Computed values

According to r²SCAN, tetragonal CaZrPd2 in P4/mmm has a bulk modulus of 83 GPa.
At the the study of adsorption in HSE06 (starting from r2SCAN+rVV10's structures) level, a (100)-oriented monoclinic Ag2HgSiTe2S2 surface in C2 shows an adsorption energy of CO by HSE06 of -0.14 eV.
According to PBEsol, the (10-17) surface of BaCu4As2 in R-3m has a work function of 3.88 eV.
According to r2SCAN+U, PbFe2(AsO4)2(OH)2 in C2/m has an energy of formation of -1.49 eV/atom.
According to r²SCAN, D019 WIr3 has a calculated band gap of 0.00 eV.
According to HSE06, monoclinic Mg2Ge2As3P in C2 has a volume of 24.0 Å³/atom.
At the r²SCAN level, orthorhombic Sc3Zn2Al in Cmmm shows a shear modulus of 46 GPa and a Young's modulus of 116 GPa.
According to r²SCAN, rhombohedral Nd2Zn2Te in R-3m has a volume of 26.1 Å³/atom.